[PBE+D3(BJ)] monoclinic Bi3SbTe6 (space group Pm, No. 6), free-standing 2D crystal, 1 layer thick: CBM depth below vacuum = 4.30 eV
[BLYP] zinc-blende AlAs (space group F-43m, No. 216), Hg-for-Al substitution, site fraction 1/27 (remark: doubtful): net spin magnetic moment per cell = 0.000 μ_B, largest local magnetic moment (spin contribution) = 0.000 μ_B
[PET-OMat-S (machine-learned potential)] MgMn3Te4 (space group P-4m2), neutral Mn-on-Mg antisite, 32-atom cell, from the pure elements: formation enthalpy = 1.68 eV
[PBEsol] monoclinic Ga3AlGeO8 (space group Cm, No. 8), neutral vacancy on the O sublattice (site 5 of 8), periodic cell with 26 atoms: maximum atomic displacement in the host lattice = 0.202 angstrom
[PBE+SOC] monoclinic AgAl3 (space group C2/m, No. 12): N(E) within ~0.2 eV of EF = 0.349 states/eV per atom
[GFN1-xTB (tight binding)] orthorhombic Ge5Si9 (space group Imm2, No. 44): computed largest spacing between adjacent energy levels near the Fermi level = 0.278 eV, computed energy gap between occupied and unoccupied states = 0.278 eV
[HSE06@PBE] Mg2ZnCl6, sheet: ionization potential = 9.04 eV
[PBE] monoclinic ZrGeSi4N8 (space group Pm, No. 6): D_calc = 3.831 g/cm^3, mean nearest-neighbour distance = 1.772 angstrom, cell parameter a = 7.922 angstrom, lattice constant b = 3.030 angstrom, c-axis length = 7.957 angstrom, angle β between the conventional lattice vectors a and c = 118.2 deg
[SevenNet-0 (machine-learned potential)] orthorhombic InAlPAs (space group Pmn2_1, No. 31): G_VRH = 26.38 GPa, VRH Young's modulus = 69.44 GPa
[PBEsol] monoclinic TiGeSi(001) surface (space group C2/c, No. 15), slab thickness = 8.7 Å: N(E) within ~0.2 eV of EF = 0.783 states/eV per atom
[PBE+D3(BJ)] monoclinic Sb4Ga2Se6Te3 (space group Cm, No. 8), free-standing 2D crystal, 2L (remark: doubtful): ionization potential = 4.39 eV
[SCAN] Ge2Sb2Te5 (space group Cm), (010) surface, 12.0 Å film: ionization potential = 4.63 eV
[r2SCAN] orthorhombic Ga5P2As3 (space group Imm2, No. 44): atomic volume = 21.7 Å³/atom
[AM05] pyrite-type RhTe2, As-for-Te substitution, site fraction 1/16: N(E) within ~0.4 eV of EF = 0.607 states/eV per atom
[PBEsol] orthorhombic ZrPtSi2 (space group Pmc2_1, No. 26): N(E) within ~0.2 eV of EF = 0.501 states/eV per atom
[r2SCAN] rutile VO2(001) surface, slab thickness = 4.2 Å: ionization potential = 5.11 eV
[PBEsol] MnP-type VS(100) surface, slab thickness = 5.8 Å: ionization potential = 4.85 eV
[PBE] delta-WN(11-20) surface (space group P-6m2, No. 187), slab thickness = 5.7 Å: WF = 4.43 eV; vs observed: WN (phase not stated): work function = 5 eV
[revPBE] theta-Al2O3: computed energy gap = 4.52 eV; vs observed: band gap = 7.4 eV (θ)
[rev-vdW-DF2] trigonal Hf2Mo2Se5Te3 (space group P3m1, No. 156), I-for-Se substitution (site 1 of 5), 6.67% I-doped: N(E) within ~0.4 eV of EF = 0.505 states/eV per atom
[PBEsol] MgZn2O3 (space group C2): cell parameter a = 10.23 angstrom, lattice constant b = 4.560 angstrom, c-axis length = 6.441 angstrom, D_calc = 4.744 g/cm^3, mean nearest-neighbour distance = 1.970 angstrom, angle β between the conventional lattice vectors a and c = 108.8 deg
[WC] tetragonal Mg2TeS (space group P4/mmm, No. 123) (remark: doubtful: it includes the strain energy of another functional's geometry): enthalpy of mixing ΔH_mix from the Fm-3m end members MgTe and MgS = 141.2 meV per atom
[r2SCAN] In3Al5P8 (space group Cm), Hg substituting for Al (site 4 of 5), 1 in 10 (remark: doubtful: it includes the strain energy of another functional's geometry): substitutional energy = 2.58 eV
[Stillinger-Weber (force field)] Cd3HgSTe2Se (space group Cm): transverse wave speed cT in a polycrystalline solid = 1.908 km s⁻¹, Debye temperature from elastic wave velocities = 204.2 K